Computed values

## Ir (space group Fm-3m), freestanding 0.67 nm thick membrane with (111) surface orientation, made, 3 atomic layers thick, top surface covered by an ordered fluorine overlayer at 7.8 atoms nm⁻²
RPBE on rescaled r2SCAN geometries results
remark: this method missed its lab check on elements' work functions
average work function of the top and bottom surfaces: 6.17 eV

## gaseous Ru(PMe3)⁻, doublet, anion of: (trimethylphosphine)ruthenium
ωB97X-D3(BJ) results
Ru–P separation: 2.117 angstrom

## elementary step CH₃CH(CH₃)O* + N₂H₄* → CH₃CH(CH₃)OH* + NH₂NH* on N/Ti-terminated TiN(100)
rev-vdW-DF2 results
length of the breaking N-H bond in the transition state: 1.58 angstrom
transition-state O–H distance for the bond being formed: 1.09 angstrom
rigid-slab imaginary frequency at the first-order saddle point, given as a positive number: 72 cm⁻¹
transition-state net Bader charge of the adsorbate: -0.67 e
ΔZPE‡ (forward): -0.07 eV

## Na₅Sn₂ (space group R-3m), r2SCAN-relaxed structure
r2SCAN with spin–orbit coupling results
⟨v_F⟩: 5.74 ×10⁵ m/s

## Ba-doped, O-deficient tetragonal Hf₀.₅Zr₀.₅O₂ (P42/nmc) with Ba on 3.12% of cation sites and compensating vacancies on 1.56% of O sites, lattice-matched to the polar phase's (111) plane under +1% biaxial strain, own minimum-energy orientation, cation disorder from a single Zr₁₆Hf₁₅BaO₆₃ SQS
LDA results
remark: not checked against measurements; the tetragonal cell is distorted, and is tetragonal only on average
tr(ε_∞)/3: 5.35

## TiSi₂ (space group Cmcm), Ge dopant on a Ti site (Ge_Ti)
GGA-PBEsol results
remark: not checked against measurements
defect formation energy relative to the lowest-energy Ge site at the Ti-rich limit where a native defect becomes spontaneous: 4.88 eV
defect formation energy relative to the lowest-energy Ge site at the Si-rich limit where a native defect becomes spontaneous: 1.09 eV
E_f − E_f,min for Ge sites at mid-range chemical potentials: 2.98 eV

## amorphous InGaZnO₄ with a low mass density of 5.53 g cm⁻³, O atom (bonded to 1 Ga and 3 Zn; to 2 Ga and 2 Zn without the defect; 3.44 Å from the defect) at interstitial H (charge -1; as a hydroxyl; nearest metals In at 2.5 Å, Ga at 2.6 Å, In at 2.8 Å, In at 2.8 Å and Zn at 2.9 Å)
HSE06 on r2SCAN geometries results
remark: such values missed their lab check; a learned potential made the glass; it may ionize in a larger cell; metals trap two of the electrons, and in HSE06 such forms are almost never as stable as charge +1
¹⁷O NMR quadrupolar coupling parameter C_Q: -2.21 MHz

## 4H-SiC(0001) with bilayer-height steps and H termination away from the reaction site, reaction SiH3Cl(g) → SiH3* + Cl* (dissociative adsorption; SiH3 goes to the C atom and Cl to the Si atom) at an atom of a step's edge and the lower terrace's nearest (bare C and bare Si), cell cross-section 2.62 nm² parallel to the surface
HSE06-D3(BJ)//r2SCAN+rVV10 results
remark: not checked against measurements
precursor-state adsorption energy before reaction (negative = bound): -0.42 eV
reaction energy relative to the separated reactants: -3.46 eV